First-principles data

With r2SCAN, we obtain for Ag5F4Br (I4/m, tetragonal) a strong optical absorption onset E_onset at 10 μm⁻¹ of 2.611 eV, an optical reflectivity at a wavelength of 589 nm of 17.09 %, a n at 589 nm of 2.401, an optical constant k at λ = 589 nm of 0.132, a n at 193 nm of 1.666 and an optical constant k at λ = 193 nm of 0.805. Calculations on CS2 (P42/mnm) (+1.5% biaxial strain in the (001) plane) with rVV10 yield a lowest q = 0 optical phonon frequency ν_opt (minus sign if imaginary) of 57.31 cm-1. With HISS, we obtain for CoCu8 (I4/mmm, tetragonal) a near-Fermi-level density of states (DOS, window half-width ≈ 0.2 eV) of 0.231 states/eV per atom, an electron spin polarization in an energy window around EF of -5.86 % and a largest on-site spin moment of 1.942 μB. Calculations on beta-tridymite silicon dioxide (applied [11-20]–[0001] shear of +0.75%) with mTASK yield a me* of 0.58 m₀. Experimentally, SiO2 (amorphous) has an electron mass of 0.5 m_e (film, tunnelling effective mass, thermally grown thin oxide, Fowler-Nordheim tunnelling). Calculations on titanium monosilicide (Pm-3m, cubic) with MS2 yield a near-Fermi-level density of states (DOS, window half-width ≈ 0.2 eV) of 1.412 states/eV per atom and an avg. Fermi velocity vF of 2.591 10⁵ m/s. With DD-r²SCANH, we obtain for HgInBr4 (P-1, triclinic) a calculated min. direct gap of 4.208 eV. Calculations on W3MoO12 (Pmmm, orthorhombic) (biaxial ε∥ = -1.6%, (010) plane) with vdW-DF yield a ΔE vs. the undeformed cell of 9.673 meV per atom and a ⟨σ∥⟩ (tension positive) of -7.096 GPa. Calculations on Ge4SiC (P3m1, trigonal) (biaxial ε∥ = -2%, (0001) plane) with GFN1-xTB (tight binding) yield a near-Fermi-level density of states (DOS, window half-width ≈ 0.2 eV) of 0.140 states/eV per atom, a ΔE vs. the undeformed cell of 7.039 meV per atom and a ⟨σ∥⟩ (tension positive) of -3.024 GPa. Calculations on LaAuCuGa2 (P4/nmm, tetragonal) (biaxially strained by +1% in the (001) plane, cell otherwise fixed) with PBEsol+D3(BJ) yield a near-Fermi-level density of states (DOS, window half-width ≈ 0.2 eV) of 0.604 states/eV per atom. With r2SCAN, we obtain for NaGaS2 (I-42d, tetragonal) (keeping the AgGaS2 lattice) (remark: doubtful) a directionally averaged hole effective mass (harmonic mean) of 0.798 m₀. With r²SCAN+D3(BJ), we obtain for Mg2ScAs2 (P-3m1, trigonal) (biaxial ε∥ = -1%, (10-10) plane) a volume per atom of 20.1 A^3/atom. Calculations on Ga8P7Sb (I-42m, tetragonal) with r2SCAN yield a volume per atom of 21.2 A^3/atom. With HSE06, we obtain for YAg3Sb2 (P-3m1, trigonal) (keeping the LaAg3Sb2 lattice) a calculated E_gap of 0.15 eV. Calculations on BaLa2O4 (Cmcm, orthorhombic) with r²SCAN0 yield a calculated E_gap of 5.04 eV. With r²SCAN+SOC, we obtain for Pd3PtCu4 (P4/mmm, tetragonal) (P4/mmm ordered phase, 33% dissimilar pairs) a near-Fermi-level density of states (DOS, window half-width ≈ 0.4 eV) of 0.985 states/eV per atom and an energy per atom referenced to the Im-3m atomic arrangement of 5.091 meV per atom. Calculations on Ca2Zn5Al2 (P4/mmm, tetragonal) (keeping the Ca2Ag5Al2 lattice) with HSE06 (remark: doubtful) yield a near-Fermi-level density of states (DOS, window half-width ≈ 0.2 eV) of 0.327 states/eV per atom.